Computed values

According to PBEsol on HSE06 geometries, the Sc–N complex (Sc(Al)–N(i)) in aluminum nitride (charge +2, spin 1/2, about Cs symmetry, nucleus: N with 4 Al at 1.84 to 1.91 Å, 3.02 Å from the atom with the most spin, mean of 2 alike) (remark: the sign means little, as η is near 1) has an e²Qq/h (¹⁴N) of -0.20 MHz.